* α-AgGaO2, Ag interstitial (Ag_i), equilibrated with the crystal's decomposition phases: r2SCAN with HSE06 band edges formation energy with Fermi level in mid gap 3.27 eV
* BaMg2P2 (P-3m1), substitutional Cr impurity at the Mg site (Cr_Mg), in the growth regime where the defect forms most readily: r2SCAN+rVV10 with HSE06 band edges formation energy with Fermi level in mid gap 0.98 eV
* Sr2NF (Fd-3m), substitutional O impurity at the N site (O_N), in the growth regime where the defect forms most readily: r2SCAN with HSE06 band edges formation energy with Fermi level in mid gap -0.26 eV
* PdP2 (C2/c), substitutional Si impurity at the P site (Si_P), in the growth regime where the defect forms most readily: r2SCAN with HSE06 band edges formation energy with Fermi level in mid gap 0.69 eV
* Bi2MgO4 (C2/m), Mg-on-Bi antisite defect (Mg_Bi), in the growth regime where the defect forms most readily: r2SCAN with HSE06 band edges formation energy with Fermi level in mid gap 1.28 eV
* β-Sr2SiO4 (P21/c), interstitial Sr, in the growth that favours it most: r2SCAN with HSE06 band edges (remark: further charges may be stable) formation energy with Fermi level in mid gap 2.62 eV
* Zn2GeSiN4 (I-4), substitutional P impurity at the Si site (P_Si), equilibrated with the crystal's decomposition phases: r2SCAN with HSE06 band edges formation energy with Fermi level in mid gap -0.26 eV
* IrSbTe (P213), substitutional As impurity at the Te site (As_Te), in the growth regime where the defect forms most readily: r2SCAN with HSE06 band edges formation energy with Fermi level in mid gap 0.58 eV
* RbSb2 (C2/m), O on Sb's site, site 4i at 0.43 0 0.18, in the growth that favours it most: r2SCAN+rVV10 with HSE06 band edges formation energy with Fermi level in mid gap 1.32 eV
* LiTaO2 (P63/mmc), substitutional F impurity at the O site (F_O), in the growth regime where the defect forms most readily: r2SCAN with HSE06 band edges (remark: further charges may be stable) formation energy with Fermi level in mid gap 2.67 eV
* alpha-GeSe (Pnma), Nd on Ge's site, in the growth that favours it most: r2SCAN+rVV10 with HSE06 band edges formation energy with Fermi level in mid gap 1.03 eV
* triclinic CaGe2O5, substitutional Li impurity at the Ca site (Li_Ca), in the growth regime where the defect forms most readily: r2SCAN with HSE06 band edges (remark: further charges may be stable) formation energy with Fermi level in mid gap 0.70 eV
* CaZr(SO4)3 (R3c), O vacancy (V_O), Wyckoff site 18b, x = 0.03, y = 0.21, z = 0.56, growth conditions minimizing the defect formation energy: r2SCAN with HSE06 band edges (remark: further charges may be stable) formation energy with Fermi level in mid gap 0.60 eV
* Cd2AsCl2 (P21/c), Se on Cl's site, site 4e at 0.42 0.2 0.92, in the growth that favours it most: r2SCAN+rVV10 with HSE06 band edges formation energy with Fermi level in mid gap 0.22 eV
* K4ZnAs2 (R-3m), K interstitial (K_i), in the growth regime where the defect forms most readily: r2SCAN+rVV10 with HSE06 band edges formation energy with Fermi level in mid gap -0.53 eV
* ScGa3N4 (Cm), V on Sc's site, in the growth that favours it most: r2SCAN with HSE06 band edges (remark: further charges may be stable) formation energy with Fermi level in mid gap -0.81 eV
* InGaO3 (R-3), substitutional N impurity at the O site (N_O), in the growth regime where the defect forms most readily: r2SCAN with HSE06 band edges (remark: further charges may be stable) formation energy with Fermi level in mid gap 2.85 eV
* CuAuGa2O4 (P-6m2), substitutional Cr impurity at the Cu site (Cr_Cu), in the growth regime where the defect forms most readily: r2SCAN with HSE06 band edges formation energy with Fermi level in mid gap 3.73 eV
* Cu2InAlTe4 (I-42m), Cu vacancy (V_Cu), in the growth regime where the defect forms most readily: r2SCAN+rVV10 with HSE06 band edges formation energy with Fermi level in mid gap -0.10 eV
* TlDySe2 (R-3m), substitutional N impurity at the Se site (N_Se), in the growth regime where the defect forms most readily: r2SCAN+rVV10 with HSE06 band edges formation energy with Fermi level in mid gap 0.77 eV
* MgHgZn2Se4 (I-42m), substitutional Al impurity at the Mg site (Al_Mg), in the growth regime where the defect forms most readily: r2SCAN+rVV10 with HSE06 band edges formation energy with Fermi level in mid gap -0.13 eV
* ordered Mg0.5Zn0.5S (P-4m2), substitutional Al impurity at the Zn site (Al_Zn), in the growth regime where the defect forms most readily: r2SCAN with HSE06 band edges formation energy with Fermi level in mid gap -0.52 eV
* MgGeN2 (I-42d), Ge-on-N antisite defect (Ge_N), equilibrated with the crystal's decomposition phases: r2SCAN with HSE06 band edges formation energy with Fermi level in mid gap 4.79 eV
* KScO2 (R-3m), Sc vacancy (V_Sc), in the growth regime where the defect forms most readily: r2SCAN with HSE06 band edges formation energy with Fermi level in mid gap 1.59 eV